Computed values

| compound | space group | system | theory | remark | result | measured |
|---|---|---|---|---|---|---|
| NaFe2O2N | Cmc21 | - | r2SCAN | - | magnetic moment per atom 0.00 Bohr magnetons per atom | - |
| CaCu5-type Co₅Th | - | - | r2SCAN | - | volumetric mass density 10.32 g/cm3; crystal binding energy relative to isolated atoms 4.96 eV per atom; density of states at the Fermi energy 0.92 per eV per atom | - |
| ordered Cs₀.₂₅Na₀.₅Li₀.₂₅N₃ | #5 | - | r2SCAN | - | ΔEf -0.10 eV per atom | - |
| vacancy-ordered double perovskite PdCs₂I₆ | - | - | r2SCAN | - | volumetric mass density 4.93 g/cm3; ΔE vs. competing phases -18 meV atom⁻¹; crystal binding energy relative to isolated atoms 2.38 eV per atom | - |
| GdAcO3 | Pnma | - | r2SCAN | - | average volume per atom 16.5 A^3/atom | - |
| geikielite (magnesium metatitanate) | - | - | r2SCAN | - | ΔEf -3.24 eV per atom | formation enthalpy = -1576.2 kJ/mol |
| Mn₃CP | #63 | - | r2SCAN | - | maximum magnetic moment on an individual atom 2.58 μB; magnetisation μ0M 0.00 T; magnitude of the spin polarization at the Fermi level 0.0 %; energy gain of the FM state over the most stable alternative spin configuration -18 meV per magnetic atom | - |
| Be₂Ta₅TiB | #42 | - | r2SCAN | - | volumetric mass density 12.78 g/cm3; ΔE vs. competing phases 43 meV atom⁻¹; crystal binding energy relative to isolated atoms 6.78 eV per atom; density of states at the Fermi energy 0.51 per eV per atom | - |
| TiPO₃F₃ | #2 | no spin | r2SCAN+rVV10 | - | average volume per atom 12.6 A^3/atom | - |
| Ir2NbAl | Fm-3m | - | r2SCAN | - | crystal binding energy relative to isolated atoms 6.67 eV per atom | - |
| BiNaO₂ | #43 | - | r2SCAN+rVV10 | - | volumetric mass density 7.29 g/cm3; crystal binding energy relative to isolated atoms 3.83 eV per atom | - |
| PNH5Cl | Pmn21 | - | r2SCAN+D4 | - | magnetic moment per atom 0.00 Bohr magnetons per atom | - |
| MoAgTl₂F₆ | #225 | - | r2SCAN+U | - | ΔEf -2.16 eV per atom | - |
| ReNiLaO₆ | #11 | - | r2SCAN+U | - | average volume per atom 12.9 A^3/atom | - |
| Os₂NiO₆ | #146 | - | r2SCAN+U | - | calculated E_gap 0.56 eV | - |
| AuNaTe₂ | #127 | - | r2SCAN+rVV10 | - | ΔEf -0.42 eV per atom | - |
| NdLi | #221 | - | r2SCAN | 4f moments left out; the magnetic order is undecided | magnetic moment per atom 0.26 Bohr magnetons per atom | - |
| CoMnP₂ | #31 | - | PBE | - | magnetic moment per atom 0.00 Bohr magnetons per atom | - |
| Zr4OCl4 | R-3m | - | r2SCAN+D4 | - | magnetic moment per atom 0.00 Bohr magnetons per atom | - |
| Pb₂NaRbSe₃ | #2 | - | PBEsol | - | volumetric mass density 5.87 g/cm3 | - |
| MnCuOF₂ | #2 | - | r2SCAN+rVV10 | - | maximum magnetic moment on an individual atom 3.93 μB; magnetisation μ0M 0.80 T; energy gain of the FM state over the most stable alternative spin configuration 4 meV per magnetic atom | - |
| AgRb₂I | #166 | - | HSE06 | - | calculated E_gap 2.01 eV | - |
| PdMg₄O₅ | #166 | - | PBE | - | average volume per atom 10.2 A^3/atom | - |
| UO₂Cl | #63 | - | r2SCAN+rVV10 | - | average volume per atom 19.1 A^3/atom | - |